DFT results

single interstitial Ni atom in a-As₂Se₃, energetically preferred site of each cell, arithmetic mean over cells by DD-PBE0 on r²SCAN geometries (remark: not checked against measurements; a learned potential made the glass; the guest binds to a flaw of the glass in some cells; charge or spin leaves the guest in some cells; an electronic state is unsure) => transition level ε(3+/2+) measured from the VBM 0.12 eV
cubic BN, vanadium-for-boron substitution by hybrid DFT (HSE06) (remark: a charge may not be stable; this method missed its lab check) => q_max (stable charge states) 2 e
bixbyite In2O3 in Ia-3, Ga on In's site next to Zn on In's site, charge 0, spin 1/2, on the In site with 6 O at a mean 2.18 Å and the In site with 6 O at a mean 2.19 Å, about C1 symmetry, nucleus: In with 6 O at 2.13 to 2.27 Å, 4.83 Å from the atom with the most spin by r²SCAN on HSE06 geometries (remark: a lower, rearranged state exists; the sign means little, as η is near 1) => ¹¹⁵In nuclear quadrupole coupling constant 94.6 MHz
bromine-terminated silicon (100) in the 2×1 reconstruction (one Br at each end of every dimer), one impact of a neutral 75 eV Ar atom, vertical incidence, aimed 0.1 Å from the highest Si, line passing 0.77 Å from an Br at z = +2.1 Å and 0.10 Å from an Si at z = 0 (z up from the top), slab 0 K, depth below the host's top atom, negative above by r²SCAN molecular dynamics (remark: the total energy wasn't well conserved; one trajectory, not a mean) => E_kin of the slab at 335.4 fs 15.95 eV, E_kin of the slab at 671.4 fs 8.57 eV
initially bare rutile TiO2(110), after replacing 0.9 O per nm² by S, reaction O(surface) + 1/2 S2(g) → S(surface) + 1/2 O2(g), 1.15 nm² cell by r²SCAN+rVV10 (remark: not checked against measurements; sensitive to the slab's thickness) => ΔEr averaged over coverage from 0 to this value 2.35 eV
alpha-Al₂O₃, vacancy-carbon pair (V(O)–C(Al)), total magnetic moment 0 μB for q = +3 and 1 μB for q = +2, metastable configuration at q = +2 by DD-r²SCAN (remark: it has rearranged away from the named sites; one charge is never the lowest (negative U); an unsure charge correction) => transition level ε(3+/2+) measured from the VBM 5.10 eV, transition level ε(3+/2+) measured down from the CBM 5.05 eV
amorphous indium gallium zinc oxide with an atomic ratio of In:Ga:Zn = 2:3:1, O atom (neighbours Ga at 1.97 Å (which has 5 O), Ga at 2.02 Å (5 O), In at 2.29 Å (6 O), In at 2.31 Å (6 O)), no defects, quench no. 2, restructured to lower energy, spectral broadening 1 eV, energy calibration based on the experimental peak position of ZnO by r²SCAN with a full core hole (remark: not checked against measurements; a learned potential made the glass) => O K-edge absorption cross section at the 1st of 3 peaks 1.61 Mb, oxygen K-edge photoabsorption cross section at peak 2 of 3 0.76 Mb, σ_peak (O K-edge XAS, peak 3 of 3) 0.55 Mb
elementary step Ti(CH₃)Cl₃* + SiI₃* → Ti(CH₃)Cl₂* + SiClI₃* on Si/Ti-terminated Ti₅Si₃(0001) by harmonic transition-state theory on rev-vdW-DF2 (remark: this method missed its lab check on barriers; the program warned about an electronic state; only an estimate, as no saddle converged) => log10 of the site-normalized forward rate constant in s⁻¹ at unit coverages, 200 °C -5.2, log10 of the site-normalized forward rate constant in s⁻¹ at unit coverages, 300 °C -2.0, log10 of the site-normalized forward rate constant in s⁻¹ at unit coverages, 400 °C 0.2
amorphous In-Ga-Zn oxide (In:Ga:Zn = 1:2:1), O atom (bonded to 1 In, 1 Ga and 1 Zn; 3.97 Å from the defect) at an O vacancy holding one H (charge +1; as H on metal; the missing O was bonded to 2 In and 1 Ga; nearest metals Ga at 1.9 Å, In at 2.3 Å, In at 2.3 Å, Zn at 3.0 Å and In at 3.7 Å) by DFT (r2SCAN) (remark: such values missed their lab check; a learned potential made the glass) => C_Q (e²qQ/h) of ¹⁷O 4.37 MHz, quadrupolar asymmetry 0.35
GaAl3P4 in P-43m, Ge on Ga's site, an ordered alloy, in the growth that favours it most, with chemical potentials relative to the elements of 0 eV for Ge and -1 eV for Ga by r²SCAN with HSE06 band edges (remark: not checked against measurements) => formation energy E_f of the defect with charge +1 for a Fermi level at the top of the valence band -1.13 eV, formation energy E_f of the defect with charge -1 for a Fermi level at the top of the valence band 3.28 eV, E_form (EF at midgap) 0.02 eV
monoclinic HfO₂ in P2₁/c, #14, cobalt interstitial (Coᵢ), in the q = -1 charge state by DFT (r2SCAN) (remark: such values missed their lab check) => O 1s binding energy shift relative to defect-free bulk in the initial-state approximation (single atom 3.0 Å from the defect centre) -0.16 eV, O 1s binding energy shift relative to defect-free bulk in the initial-state approximation (single atom 3.1 Å from the defect centre) -0.16 eV
β-Ga₂O₃, potassium-for-gallium substitution (K(Ga)), Ga site, CN = 6 (O), d_avg = 2.00 Å, M = 1 μB (q = -1), 0 μB (q = -2) by hybrid DFT (HSE06) (remark: one charge is never the lowest (negative U); such values missed their lab check) => relaxation energy in charge state -1, from the equilibrium geometry of charge state -2 1.00 eV, S (q = -1, from the q = -2 geometry) 26, effective phonon energy at charge -1, -1/-2 configuration coordinate 32 meV, relaxation energy in charge state -2, from the equilibrium geometry of charge state -1 1.30 eV, S (q = -2, from the q = -1 geometry) 29, effective phonon energy at charge -2, -1/-2 configuration coordinate 39 meV
substitutionally Si-doped MgZnO₂ (Pmc21, 6.25% of Zn sites, 1.3×10²¹ cm⁻³), ordered alloy, periodic array of neutral dopants, at the undoped r2SCAN lattice, site symmetry m by DFT (r2SCAN) (remark: not checked against measurements) => interatomic distance from Si averaged over its first nearest neighbors (1NN) 1.663 Å, d_min(Si–NN) 1.662 Å, max. Si NN distance 1.666 Å, displacement Δr of Si relative to the host lattice site 0.03 Å, average first-nearest-neighbor (1NN) distance at the host site prior to substitution 1.982 Å
HfSi₂ in Cmcm, #63, substrate-free layer, 1.7 nm thick, parallel to the (010) plane, 11 atomic planes, both surfaces ending in Si 2.10 Å above the adjacent Hf plane as cut by RPBE on rescaled r²SCAN geometries (remark: not checked against measurements) => energy per atom relative to the bulk crystal at 0 K (excess atoms referenced to diamond-structure Si) 0.197 eV atom⁻¹, excess energy normalized by nominal surface area (T = 0 K, extra atoms referred to diamond-phase Si) 1.63 J/m^2
Cl/Si₀.₅Ge₀.₅(100)-(2×1) at a coverage of one Cl on each dimer atom, etch step H(g) → H (on the site's neighbour Si), with the surface's Si-Si parted (the first reaction of H• near the Ge-Si back bond of (*Ge)(*Si)(*SiCl)GeCl), near the site: one Si that starts bonded to Si at 2.35, Si at 2.37, Si at 2.38 and Ge at 2.41 Å, 1.22 nm² cell by r²SCAN+rVV10 (remark: its k-points omit Γ, so the gap may be too wide; one random arrangement of the alloy) => highest occupied orbital energy of the initial slab on the absolute vacuum scale -6.30 eV, pre-reaction lowest unoccupied energy level of the slab with respect to vacuum -4.82 eV
ZnO, vacancy-silver pair (V(Zn)–Ag(Zn)), μ_tot(q = -1) = 0 μB, μ_tot(q = -2) = 1 μB by HISS (remark: a lower electronic state was found; such values missed their lab check) => vertical luminescence energy for conduction-band electron capture, initial defect charge -1 1.29 eV, Franck-Condon photoionization energy for electron release from charge -2 2.83 eV, vertical emission energy for radiative capture of a hole by the defect in charge state -2 0.63 eV, E_opt (vertical), hole photoionization to the valence band from charge -1 2.17 eV